Computed values

We ran r2SCAN + spin-orbit coupling on p-type carriers in CuGeAsS in #160 (remark: The undoped crystal's own electrons and holes change the coefficient by 10 μV/K or more up to 10²⁰ per cm³ at 300 K, up to 10²⁰ at 600 K and up to 10²¹ at 900 K, and the second set's often at heavier doping and lower temperature too. Those values, of which some even have their sign reversed, hang on the overlap, and on giving electrons and holes the same relaxation time. r2SCAN can close a real gap. HSE06 gives these bands a gap of 0.40 eV) and found that its Seebeck coefficient at 900 K (doping 1e+18 per cm³) is -81 μV/K, its Seebeck coefficient at 900 K (doping 1e+19 per cm³) is -77 μV/K, its Seebeck coefficient at 900 K (doping 1e+20 per cm³) is -32 μV/K and its Seebeck coefficient at 900 K (doping 1e+21 per cm³) is 94 μV/K.
We ran r2SCAN + spin-orbit coupling on p-type carriers in GaZn2O2N in #36 and found that its Seebeck coefficient at 900 K (doping 1e+18 per cm³) is 817 μV/K, its Seebeck coefficient at 900 K (doping 1e+19 per cm³) is 619 μV/K, its Seebeck coefficient at 900 K (doping 1e+20 per cm³) is 422 μV/K and its Seebeck coefficient at 900 K (doping 1e+21 per cm³) is 233 μV/K.
We ran HSE06 + spin-orbit coupling on p-type carriers in Ba3Ti3O12B2 in #189 (remark: The holes are so heavy that they may hop rather than move in bands, which the calculation assumes) and found that its Seebeck coefficient at 900 K (doping 1e+18 per cm³) is 842 μV/K, its Seebeck coefficient at 900 K (doping 1e+19 per cm³) is 644 μV/K, its Seebeck coefficient at 900 K (doping 1e+20 per cm³) is 445 μV/K and its Seebeck coefficient at 900 K (doping 1e+21 per cm³) is 246 μV/K.
When electrons in BaCuSeF in P4/nmm is calculated with HSE06 + spin-orbit coupling, the Seebeck coefficient at 900 K (doping 1e+18 per cm³) is -561 μV/K, the Seebeck coefficient at 900 K (doping 1e+19 per cm³) is -364 μV/K, the Seebeck coefficient at 900 K (doping 1e+20 per cm³) is -184 μV/K and the Seebeck coefficient at 900 K (doping 1e+21 per cm³) is -74 μV/K.
We ran HSE06 + spin-orbit coupling on n-type conduction in Cd2OS in #8 and found that its Seebeck coefficient at 900 K (doping 1e+18 per cm³) is -404 μV/K, its Seebeck coefficient at 900 K (doping 1e+19 per cm³) is -216 μV/K and its Seebeck coefficient at 900 K (doping 1e+20 per cm³) is -77 μV/K.
When p-type carriers in barium indium tantalum oxide (BaInTaO5) in #15 is calculated with r2SCAN + spin-orbit coupling, the Seebeck coefficient at 900 K (doping 1e+18 per cm³) is 793 μV/K, the Seebeck coefficient at 900 K (doping 1e+19 per cm³) is 595 μV/K, the Seebeck coefficient at 900 K (doping 1e+20 per cm³) is 396 μV/K and the Seebeck coefficient at 900 K (doping 1e+21 per cm³) is 198 μV/K.
We ran HSE06 + spin-orbit coupling on p-type carriers in lanthanum molybdenum nitride (LaMoN3) in #161 and found that its Seebeck coefficient at 900 K (doping 1e+18 per cm³) is 775 μV/K, its Seebeck coefficient at 900 K (doping 1e+19 per cm³) is 577 μV/K, its Seebeck coefficient at 900 K (doping 1e+20 per cm³) is 380 μV/K and its Seebeck coefficient at 900 K (doping 1e+21 per cm³) is 194 μV/K.
We ran HSE06 + spin-orbit coupling on holes in KNaTe in Pnma and found that its Seebeck coefficient at 900 K (doping 1e+18 per cm³) is 711 μV/K, its Seebeck coefficient at 900 K (doping 1e+19 per cm³) is 513 μV/K, its Seebeck coefficient at 900 K (doping 1e+20 per cm³) is 317 μV/K and its Seebeck coefficient at 900 K (doping 1e+21 per cm³) is 135 μV/K.